With HSE06 with spin-orbit coupling, we obtain for Ac6PtTe5 [C2/m] an E_g(HSE06) − E_g(HSE06+SOC) of 0.00 eV and an E_g (HSE06, no SOC) of 0.00 eV.
With DFT (r2SCAN), we obtain for MoN₂Zr [P4/mmm, No. 123] (without spin polarization) a heat of formation of -1.03 eV atom⁻¹.
Calculations on O₆Sc₃Y [P2₁/m, No. 11] with DFT (r2SCAN) yield a magnetization M of 0.00 Bohr magnetons per atom.
Calculations on GaHf₄Ni [P4/mcc, No. 124] with DFT (r2SCAN) yield a shear modulus of 23 GPa and an E-modulus of 66 GPa.
With r2SCAN+U, we obtain for cubic double perovskite CrNbO₆Sr₂ a heat of formation of -3.13 eV atom⁻¹.
Calculations on NaAlS2 [I-42d] with hybrid DFT (HSE06) yield a calculated energy gap of 4.78 eV.
With a photovoltaic cell's simulation (drift-diffusion, with HSE06's gap and AMSET on r2SCAN's bands), we obtain for O₁₆Sn₇Ti [Immm, No. 71] a power conversion efficiency under 405 nm laser illumination of 0.00 %.
With DFT (r2SCAN), we obtain for F₃NaPb [R3c, No. 161] a shear modulus of 14 GPa and an E-modulus of 36 GPa.
Calculations on Cu₂O₇Sr₄ [P2₁/c, No. 14] with r2SCAN+U yield a compression modulus of 105 GPa.
Calculations on PaNiP [P63/mmc] with DFT (r2SCAN) yield a mean atomic volume of 16.7 Å³ per atom.
Calculations on AlInO₃ [P6₃/mmc, No. 194] with DFT (r2SCAN) yield a density of 5.80 g/cc, an energy above the convex hull of competing phases of 33 meV per atom and a crystal binding energy relative to isolated atoms of 5.44 eV atom⁻¹.
With r2SCAN+rVV10, we obtain for the (100) surface of Ag2InGaTe4 [I-4] (remark: perhaps lowered by a distortion) a γ_surf of 0.61 J/m^2.
With DFT (r2SCAN), we obtain for Rb2CrSe3 [Cmcm] a mean atomic volume of 31.2 Å³ per atom.
Calculations on a Ge₇Ni₄Ti₄(1 1 0) slab [I4/mmm, No. 139] (without spin polarization) with DFT (r2SCAN) yield a γ_surf of 1.54 J/m^2.
Calculations on an AuIn₅Sr₂(1 3 2) slab [Cmcm, No. 63] with DFT (r2SCAN) yield a γ_surf of 0.55 J/m^2.
With r2SCAN+rVV10, we obtain for double perovskite Ca₂INaO₆ a compression modulus of 94 GPa.
Calculations on GaO₃V [P6₃/mmc, No. 194] with r2SCAN+U yield a mean atomic volume of 10.4 Å³ per atom.
Calculations on a HoSiTi(0 0 1) slab [P4/nmm, No. 129] with DFT (r2SCAN) yield a γ_surf of 0.87 J/m^2.
With DFT (r2SCAN), we obtain for Ga₂Pt₅Zn [Cmmm, No. 65] a shear modulus of 78 GPa and an E-modulus of 209 GPa.
Calculations on CoH₆C₄O₆ [P2₁/c, No. 14] (transition: Néel) with HSE06 fit to orders yield a Curie-Weiss temperature from HSE06 energy mapping of -24 K.
With r2SCAN+rVV10, we obtain for SnF4 [I4/mmm] a magnetization M of 0.00 Bohr magnetons per atom.
Calculations on SrGa2 [P6/mmm] with DFT (r2SCAN) yield a mean atomic volume of 25.7 Å³ per atom.
With DFT (r2SCAN), we obtain for Ni3InN [Pm-3m] a compression modulus of 203 GPa.
Calculations on ordered FeGa₀.₂₅Al₀.₇₅ [P2/m, No. 10] with revTPSS yield a heat of formation of -0.26 eV atom⁻¹.
Calculations on rock-salt titanium mononitride [Fm3̄m, No. 225] with DFT (r2SCAN) yield a density of 5.42 g/cc, an energy above the convex hull of competing phases of -66 meV per atom, a crystal binding energy relative to isolated atoms of 6.67 eV atom⁻¹ and a total density of states (TDOS) at E_F of 0.41 per eV per atom. When it is measured, the density is 5.43 g/cm³ (theoretical (fully dense) value) and the cohesive energy is 6.6 eV per atom (NaCl type).
With DFT (PBEsol), we obtain for Ga2GeTe [I-42d] a mean atomic volume of 26.3 Å³ per atom.
With r2SCAN+DMFT at 600 K with a fixed double counting, we obtain for Sr2Ru3O8 [C2/m] (double counting: fixed, bands: r2scan, kelvin: 600) a magnetic-ion PDOS normalized to the total DOS at the poorer DMFT gap edge (0 when the gap is absent or determined by a wide band) of 0.00 %.
With the RPA on formation and cohesion (on r2SCAN's orbitals), we obtain for dicobalt carbide [Pnnm, No. 58] an E_coh (RPA) of 4.97 eV atom⁻¹.
Calculations on BiO₃Sr [P2₁/c, No. 14] with derived from DFT (r2SCAN) yield an E_g (r2SCAN starting point of G0W0) of 0.72 eV.
With DFT (r2SCAN), we obtain for a hexagonal magnesium boron nitride(101̄0) slab a VBM depth below vacuum of 3.78 eV.
Calculations on Se₄TaZr [P2/m, No. 10] with r2SCAN+rVV10 yield a shear modulus of 28 GPa and an E-modulus of 68 GPa.
Calculations on O₇Sr₃Ta₂ [I4/mmm, No. 139] with DFT (r2SCAN) yield a heat of formation of -3.10 eV atom⁻¹.